Computed values

When an extra Y atom in fluorosilicate glass (SiOF) with 7% F (charge state +2, averaged over the lowest-energy site in each cell) is calculated with r2SCAN (remark: this method missed its lab check; the glass is a bond-switching model), the nearest-neighbour distance from Y is 2.34 Å.